Simulation summary

| Compound | Symmetry | System | Theory | Remark | Electron affinity [eV] | lab value |
|---|---|---|---|---|---|---|
| 2H-AlP(11-20) surface | - | 3.9 Å film | DFT-r2SCAN | - | 3.66 | - |
| SnGeSeTe | No. 26 | free-standing 2D crystal, 3 layers | rev-vdW-DF2 | doubtful | 3.74 | - |
| SnSi<sub>5</sub>(010) surface | No. 44 | 11.9 Å film, hydrogen-capped | DFT-PBEsol | - | 3.76 | - |
| Sb2Se3 | Pnma | sheet, 2 layers | HSE06@PBE | - | 4.04 | Sb2Se3 (Pnma): electron affinity 4.15 eV |
| GeSb<sub>2</sub>Se<sub>2</sub>Te<sub>2</sub> | No. 160 | free-standing 2D crystal, 2 layers | rev-vdW-DF2 | doubtful | 4.89 | - |
| CsCNS | - | thin (100)-oriented layer, about 8 Å thick | SCAN | - | 1.03 | - |
| CdZn<sub>2</sub>Te<sub>3</sub>(11-20) surface | No. 156 | 4.3 Å film | DFT (LDA) | - | 3.35 | - |
| LiBiO<sub>3</sub>(11-20) surface | No. 167 | 8.2 Å film | DFT-PBE | - | 7.03 | - |